Formula & Symmetry & Functional & Phonon energy ħω below which 50% of the resistivity ρ(77 K) arises [meV] \\
\hline
Heusler Cu2HfAl & Fm-3m & DFT-r2SCAN & 8.1 \\
Sc4AsTe3 & Cmmm, no. 65 & DFT-r2SCAN & 12 \\
Sc3AlO & Pm-3m & DFT-r2SCAN & 22 \\
NdPtAl & Pnma & DFT-r2SCAN & 9.2 \\
trigonal BaSi2 & P-3m1 & DFT-r2SCAN & 12 \\
Ta3W & P4/mmm, no. 123 & PBEsol+SOC & 15 \\
Nb6RuIn & Pm-3 & DFT-r2SCAN & 16 \\
Ca2Ni6P5 & I4/mmm, no. 139 & DFT-r2SCAN & 16 \\
Cu3Au-type TaIr3 & - & DFT-r2SCAN & 18 \\
WRh3 & P63/mmc, no. 194 & PBEsol+SOC & 19 \\
NaCl-type thorium monocarbide & - & DFT-r2SCAN & 14 \\
In3Se4 & R-3m, no. 166 & DFT-r2SCAN & 6.0 \\
LaRh6Ge4 & P-6m2 & DFT-r2SCAN & 16 \\
LuHCl & R-3m, no. 166 & DFT-r2SCAN & 10 \\
Pd2B & Pnnm, no. 58 & DFT-r2SCAN & 9.7 \\
SrIr2Ge2 & I4/mmm, no. 139 & PBEsol+SOC & 11 \\
YScZn2Sn2 & P63/mmc & PBEsol+SOC & 12 \\
Pd15P2 & R-3, no. 148 & DFT-r2SCAN & 9.2 \\
Hf4GaGe & I422, no. 97 & DFT-r2SCAN & 13 \\
MgIn3 & Pm-3m & DFT-r2SCAN & 6.8 \\
Sr2Pd4Ga3Al & P-4m2, no. 115 & DFT-r2SCAN & 6.2 \\
eta-Ti3NiAl2N & - & DFT-r2SCAN & 22 \\
HoAu2 & I4/mmm, no. 139 & DFT-r2SCAN & 8.5 \\
SrMg2Pd & Cmcm, no. 63 & DFT-r2SCAN & 10 \\